Computed values

We ran r²SCAN+rVV10 on NaCuAl2Te4 [C2/m] and found that its elastic modulus is 31.2 GPa.

We ran r²SCAN on Sc6SeS5 [P-3m1, trigonal] and found that its logarithmic average phonon frequency ω_log in r2SCAN is 16.9 meV, its defect-free London length λL with the r2SCAN functional is 59 nm, its ξ_clean (r²SCAN) is 137 nm, its superconducting gap variation over the Fermi surface (r2SCAN) is 65 % and its twice the first moment of the Eliashberg function α²F(ω) in r2SCAN is 252 meV².